Computed values

r2SCAN+rVV10//rev-vdW-DF2 run on dissociation of adsorbed NH3 into adsorbed NH2 and H on (CH3)3CN-precovered Mo(321) (3.0 (CH3)3CN per nm²), 1.67 nm² of surface per periodic cell (remark: the same calculation in rev-vdW-DF2 missed its lab check on clean surfaces' barriers; the layer has a lower arrangement that the search missed; counts from the reactant's rearranged layer; the top may be too high, as its layer is in a higher form than the reactant's; the search may have missed a lower arrangement of the layer; any barrier to entering the layer is left out) finished: ETS − E(gas-phase reactant) = -0.40 eV
RPBE//rev-vdW-DF2 run on (CH3)2NNH2* → CH3N(CH2)NH2* + H* on Ru(0001) with 1.3 2,3-dimethylbutadiene molecules per nm² preadsorbed, 1.59 nm² cell, dmbd: 2,3-dimethylbutadiene (remark: any barrier to entering the layer is left out) finished: ETS − E(gas-phase reactant) = 0.66 eV
r2SCAN+rVV10//rev-vdW-DF2 run on the reaction Rh(MeCp)(chd)* → Rh(MeCp)* + chd* on Rh(211) precovered with 1.7 (MeCp) per nm², 1.78 nm² cell, chd: 1,3-cyclohexadiene (remark: the same calculation in rev-vdW-DF2 missed its lab check on clean surfaces' barriers; the layer has a lower arrangement that the search missed; DFT didn't follow the whole path; the slab's lower magnetic state isn't used) finished: ETS − E(gas-phase reactant) = -1.62 eV
RPBE//rev-vdW-DF2 run on step Ir(acac)(CO)2* → Ir(CO)2* + acac* on an Ir(211) slab carrying 7.7 preadsorbed NH per nm², 1.82 nm² cell, acac: acetylacetonate finished: ETS − E(gas-phase reactant) = 1.05 eV, transition-state destabilisation relative to the clean surface, both energies referenced to the gas (positive = less stable) = 3.10 eV